DFT results

1. Na2TiBr6 in R-3, no. 148: HSE06 calculated E_g (direct) 2.65 eV